Ba5LaPt4 (space group C2/m) by r2SCAN -> position of the reflectivity dip 520 nm, reflectance at the dip minimum 25 %
Y3MgIr2PdZn2 (space group Amm2) by r2SCAN -> position of the reflectivity dip 470 nm, reflectance at the dip minimum 52 %
LaPdAuIn (space group R3m) by r2SCAN -> position of the reflectivity dip 460 nm, reflectance at the dip minimum 34 %
ScRh6Sn4 (space group P-6m2) by r2SCAN -> position of the reflectivity dip 500 nm, reflectance at the dip minimum 46 %
Ba2SrTe2 (space group P4/mbm) by r2SCAN+rVV10 -> position of the reflectivity dip 510 nm, reflectance at the dip minimum 14 %
Sc3Ru2Cu (space group Cmmm) by r2SCAN -> position of the reflectivity dip 440 nm, reflectance at the dip minimum 41 %
Nb6RhPt (space group Pm-3) by r2SCAN -> position of the reflectivity dip 600 nm, reflectance at the dip minimum 64 %
BaAg3Te3 (space group P63/m) by r2SCAN+rVV10 -> position of the reflectivity dip 720 nm, reflectance at the dip minimum 7 %
TiPt8 (space group I4/mmm) by r2SCAN -> position of the reflectivity dip 600 nm, reflectance at the dip minimum 64 %
TiFeCoZn (space group Pmmm) by r2SCAN -> position of the reflectivity dip 630 nm, reflectance at the dip minimum 54 %
Sr2Cu3AlGe4 (space group P-4m2) by r2SCAN -> position of the reflectivity dip 570 nm, reflectance at the dip minimum 39 %
Ba2MgAu (space group P4/mmm) by r2SCAN -> position of the reflectivity dip 650 nm, reflectance at the dip minimum 41 %
Y2MgSb4 (space group P-4m2) by r2SCAN+rVV10 -> position of the reflectivity dip 700 nm, reflectance at the dip minimum 39 %
Y2Ga2Sn (space group Cmmm) by r2SCAN -> position of the reflectivity dip 500 nm, reflectance at the dip minimum 46 %
LaMgRh2Si2 (space group P-3m1) by r2SCAN -> position of the reflectivity dip 660 nm, reflectance at the dip minimum 42 %
Ca2Ir3Ga (space group R-3m) by r2SCAN -> position of the reflectivity dip 740 nm, reflectance at the dip minimum 61 %
ordered Hf0.5Ti0.5Ga (space group P4/mmm) by r2SCAN -> position of the reflectivity dip 480 nm, reflectance at the dip minimum 45 %
Sc3Ni2 (space group P-3m1) by r2SCAN -> position of the reflectivity dip 480 nm, reflectance at the dip minimum 38 %
BaHg3Sb (space group I4mm) by r2SCAN+rVV10 -> position of the reflectivity dip 410 nm, reflectance at the dip minimum 48 %
Ta3WIr4 (space group Pmmm) by r2SCAN -> position of the reflectivity dip 720 nm, reflectance at the dip minimum 43 %
Zr6Si2P (space group P-62m) by r2SCAN -> position of the reflectivity dip 460 nm, reflectance at the dip minimum 39 %
MgRh2Bi (space group P4/mmm) by r2SCAN -> position of the reflectivity dip 650 nm, reflectance at the dip minimum 52 %
Cu5InSi (space group P4/mmm) by r2SCAN -> position of the reflectivity dip 510 nm, reflectance at the dip minimum 46 %
AgBi (space group P63/mmc) by r2SCAN+rVV10 -> position of the reflectivity dip 530 nm, reflectance at the dip minimum 63 %